AgTaZn (#129); PBEsol (remark: without LO-TO splitting); highest-frequency Γ mode without LO–TO splitting 196 1/cm
Cu4RhW (#216); PBEsol (remark: without LO-TO splitting); highest-frequency Γ mode without LO–TO splitting 421 1/cm
A15 V3Si (Pm-3n), -3% uniaxial strain along [110]; PBEsol (remark: without LO-TO splitting); highest-frequency Γ mode without LO–TO splitting 376 1/cm
AgCl6Na2Y (#146); r2SCAN (remark: without LO-TO splitting); highest-frequency Γ mode without LO–TO splitting 270 1/cm
ordered Sn0.25Ge0.125Si0.625 (#111); r2SCAN (remark: without LO-TO splitting); highest-frequency Γ mode without LO–TO splitting 439 1/cm
ordered ZnS0.25Se0.25Te0.5 (#8), ε_[010] = +1.5%, uniaxial; Stillinger-Weber (force field) (remark: without LO-TO splitting); highest-frequency Γ mode without LO–TO splitting 405 1/cm
Ru3Sc2Ta (#123); r2SCAN (remark: without LO-TO splitting); highest-frequency Γ mode without LO–TO splitting 320 1/cm
AlIrZn2 (#119); PBEsol (remark: without LO-TO splitting); highest-frequency Γ mode without LO–TO splitting 299 1/cm
Heusler Co2MnSn, shear strain of +2.25% between the [110] and [001] directions; r2SCAN (remark: without LO-TO splitting); highest-frequency Γ mode without LO–TO splitting 260 1/cm
AlLa3S6 (#156); PBEsol (remark: without LO-TO splitting); highest-frequency Γ mode without LO–TO splitting 350 1/cm
ordered Ba0.5Sr0.5Au2AgZn2 (#12), P = 1.5 GPa; r2SCAN (remark: without LO-TO splitting); highest-frequency Γ mode without LO–TO splitting 181 1/cm
CN2Nb2W (#38); PET-OMat-S (machine-learned potential) (remark: without LO-TO splitting); highest-frequency Γ mode without LO–TO splitting 634 1/cm
Mo3Ta5 (#123); MACE-MPA-0 (machine-learned potential) (remark: without LO-TO splitting); highest-frequency Γ mode without LO–TO splitting 219 1/cm
HfS3Se5Sn3 (#156); r2SCAN+D3(BJ) (remark: without LO-TO splitting); highest-frequency Γ mode without LO–TO splitting 329 1/cm
ZrMoN (P4/nmm); r2SCAN (remark: without LO-TO splitting); highest-frequency Γ mode without LO–TO splitting 558 1/cm
aluminum orthoniobate (#13); PBEsol (remark: without LO-TO splitting); highest-frequency Γ mode without LO–TO splitting 828 1/cm